DFT-HSE06 predicts that Zn6PtO8 (Fm-3m) has an energy of formation of -1.25 eV per atom.

DFT-r2SCAN gives Hf4NbC4N (Imm2) an energy of formation of -1.21 eV per atom.

r2SCAN+rVV10 predicts that La4Zn3Sb8 (I-42m) has an energy of formation of -0.89 eV per atom.

DFT-r2SCAN gives Mg14InPb (P4/mmm) an energy of formation of -0.04 eV per atom.